crystal & symmetry & case & theory & result \\
\hline
Gd3ZrO & P-4m2 & -4.5% uniaxial strain along [001] & DFT (PBEsol) & total magnetic moment per atom 0.00 μB/atom \\
Al2Si2O7 & C2/m & - & DFT (r2SCAN) & electron effective mass 0.42 m_0 \\